Computed values

1. Ga₂SSe₂ [No. 44], neutral missing Ga atom, supercell of 45 atoms: r²SCAN net magnetic moment of the simulation cell (spin only) 1 μ_B, maximum atom-resolved spin moment 0.328 μ_B
2. SrRu2O6 [P-31m], Os substituting for Ru, 1 in 6: GAM net magnetic moment of the simulation cell (spin only) 0.000 μ_B, maximum atom-resolved spin moment 0.001 μ_B
3. strontium titanium oxide Sr₄Ti₃O₁₀ [No. 139], Sr-site Y (9-fold site), doped with 25% yttrium: BLYP (remark: doubtful) net magnetic moment of the simulation cell (spin only) 0.307 μ_B, maximum atom-resolved spin moment 0.135 μ_B
4. indium cadmium titanium chloride InCdTiCl₆ [No. 149], neutral In interstitial, supercell of 27 atoms: MGGAC net magnetic moment of the simulation cell (spin only) 4 μ_B, maximum atom-resolved spin moment 1.245 μ_B
5. ordered TiMoS₃.₅Te₀.₅ [No. 156], Ti-site Zr (3-fold site), 1/8 substitution: HSE12s net magnetic moment of the simulation cell (spin only) 3.308 μ_B, maximum atom-resolved spin moment 0.656 μ_B
6. LiBiO3 [R3c], Hf substituting for Bi, 1 in 8: GGA-PBEsol net magnetic moment of the simulation cell (spin only) 0.994 μ_B, maximum atom-resolved spin moment 0.084 μ_B
7. RbLi2F3 [I4/mmm], neutral F vacancy (4-fold site), 30-atom cell: GGA-PBEsol net magnetic moment of the simulation cell (spin only) 1 μ_B, maximum atom-resolved spin moment 0.014 μ_B
8. silver titanium selenide Ag₄TiSe₄ [No. 82], Se-site I, 1/20 substitution: LDA (remark: doubtful) net magnetic moment of the simulation cell (spin only) 0.000 μ_B, maximum atom-resolved spin moment 0.000 μ_B
9. K₂CdGeO₄ [No. 82], Ge-site In, 1/4 substitution: GGA-PBEsol net magnetic moment of the simulation cell (spin only) 1 μ_B, maximum atom-resolved spin moment 0.146 μ_B
10. AlN [F-43m], Ru substituting for Al, 6.25% Ru: GGA-PBEsol net magnetic moment of the simulation cell (spin only) 0.979 μ_B, maximum atom-resolved spin moment 0.348 μ_B
11. ordered In₀.₅Al₀.₅I₂ [No. 11], neutral I interstitial, supercell of 24 atoms: rVV10 net magnetic moment of the simulation cell (spin only) 1 μ_B, maximum atom-resolved spin moment 0.259 μ_B
12. ordered K₁.₅Na₀.₅ZnSn [No. 6], neutral missing K atom (site 3 of 3), supercell of 32 atoms: vdW-DF2 (remark: doubtful: the moment doesn't fit the electron count, so bands are partly filled on this k-mesh) net magnetic moment of the simulation cell (spin only) 0.564 μ_B, maximum atom-resolved spin moment 0.067 μ_B